Calculated properties

PBEsol gives HfVO₄ (space group P4̄2₁m, tetragonal) (ferromagnetic (100) planes stacked antiferromagnetically) (remark: doubtful) a mean density of states in a window of roughly ±0.4 eV centred on EF of 0.528 states/eV per atom.